Computed values

TASK run on germanium vacancy close to the interface between SiO2 and Si0.75Ge0.25(110) strained to the Si lattice constant, 4.8 Å into Si0.75Ge0.25 from interface 1, local environment 1 Ge + 3 Si (remark: one site in one model; one charge is only metastable; the defect moves or rebonds away from this site; its rebonding leaves an atom further out short of a bond; not converged with the cell's size; the same calculation in HSE06 missed its lab check) finished: -2/-3 trap level above the Si0.75Ge0.25 valence band edge = 1.08 eV, -3/-4 trap level above the Si0.75Ge0.25 valence band edge = 1.23 eV